{"formula": "hafnium orthosilicate (HfSiO4)", "sg": "I4_1/amd, #141", "case": "N-N pair (N_O–N_O), charge 0, atom: N with 1 N at 1.53 Å, 1 Si at 1.69 Å and 1 Hf at 2.06 Å, part of the defect", "xc": "PBEsol ΔSCF on r2SCAN geometries", "remark": "such values missed their lab check", "N 1s BE shift referenced to the nitrogen-on-oxygen defect with charge -1 [eV]": 2.43}
{"formula": "gallium(III) nitride (GaN)", "case": "N self-interstitial (N_i), charge -1, atom: N with 1 N at 1.45 Å and 2 Ga at 1.82 Å, bonded to the defect's own N", "xc": "HSE06 ΔSCF on r2SCAN geometries", "remark": "such values missed their lab check", "N 1s core-level shift (CLS) referenced to the ideal bulk crystal [eV]": -1.27}
{"formula": "CoSi2(111) without adsorbates, its outer trilayer consisting of one Co plane between two Si planes", "case": "N atom (in C6H18N3Sn; bonded to 2 C and Sn, and to Si of the surface; one of 2 alike) of reacted Sn(NMe2)4 (split into C6H18N3Sn (on Co and Si) and C2H6N (on Si)), θ = 0.91 nm⁻²", "xc": "r2SCAN ΔSCF on r2SCAN+rVV10 geometries", "remark": "not checked against measurements; other products may be lower", "N 1s BE shift vs. N bonded to 2 C and Sn in Sn(NMe2)4(g) (WF of adsorbate-free surface added) [eV]": 0.77, "initial-state ΔBE of N 1s (reference: N bonded to 2 C and Sn in Sn(NMe2)4 vapor, work function of the adsorbate-free surface added) [eV]": 3.11, "final-state (screening) part of the N 1s shift (relative to N bonded to 2 C and Sn in gaseous Sn(NMe2)4, after adding the adsorbate-free surface's work function) [eV]": -2.34}
{"formula": "amorphous SiO2 with 4.1 OH groups/nm²", "case": "N atom (in H8NSi3; bonded to 3 Si) of the adsorbed product of the step O-H* + SiH3(NSi2H6) → O-SiH2(NSi2H6)* + H2, θ = 0.69 nm⁻²", "xc": "HSE06 ΔSCF on r2SCAN+rVV10 geometries", "remark": "not checked against measurements; one small patch, and a learned potential made the glass; the surface is metastable, as it has a lower form; the product may have lower forms", "N 1s binding energy shift relative to N bonded to 3 Si in gas-phase SiH3(NSi2H6) [eV]": -0.25}